First-principles data

Task: estimate the GGA-PBEsol result for an ultrathin sheet of SbVTe3Se.
Answer: ⟨d_NN⟩ 2.640 Å, thickness between the outermost atoms 3.499 Å, a-axis lattice constant 3.625 Å, unit-cell edge length b 7.128 Å, mean nearest-neighbour (NN) distance of selenium for a coordination number of 3 2.576 Å and mean nearest-neighbour (NN) distance of tellurium for a coordination number of 3 2.846 Å

Task: estimate the GGA-PBE result for the (010) surface of Ge2N2O (Cmc21) (5.8 Å film) (remark: doubtful: it includes the strain energy of another functional's geometry).
Answer: surface energy per unit area 1.44 J/m^2

Task: estimate the PBE0@PBE result for Na2TaNbO6 (No. 148).
Answer: calculated minimum direct band gap 4.813 eV

Task: estimate the GGA-PBEsol result for TaNbN (P3m1).
Answer: a-axis lattice constant 3.098 Å and unit-cell parameter c 4.809 Å

Task: estimate the MACE-MPA-0 (machine-learned potential) result for the neutral oxygen interstitial in SrPd5 (No. 191) (36-atom cell, Pd-rich).
Answer: formation enthalpy -0.44 eV

Task: estimate the GGA-PBEsol result for the Ta3CN2 (010) surface (No. 40) (13.5 Å film).
Answer: workfunction 4.70 eV

Q: What does PET-OMat-S+D3(BJ) (machine-learned potential) give for the ordered Ga0.5Al0.5N (010) surface (No. 8) (4.8 Å film)?
A: The surface energy per unit area is 2.44 J/m^2.

Task: estimate the GGA-PBEsol result for an arsenic-on-sulfur substitution in a sheet of moly disulfide (1 in 24).
Answer: calculated widest DOS gap near the Fermi level E_F 1.739 eV and calculated E_LUMO − E_HOMO 0.000 eV